Computed values

r2SCAN gives La5Sn3 (I4/mcm) a J_s of 0.14 T and a DOS spin polarization at E_F of 47 %. r2SCAN predicts that Ti3FeNi2 (P4/mmm) has a L* of 74, an a* of 0.00, a colour coordinate b* of -2 and a CIE 1976 a,b chroma of 2. r²SCAN+rVV10 shifted to the HSE06 gap gives Sr4P2O (P21/m) a real part of the refractive index for E ∥ b at 589 nm of 3.04, a refractive index n_c at 589 nm of 3.00 and a refractive index at 589 nm normal to the bc plane of 3.29. r²SCAN with spin–orbit coupling gives Na2MgMnO4 (P2/m) a magnetic anisotropy constant K of 0.099 MJ/m³ and an E_MAE of 0.050 meV per magnetic atom.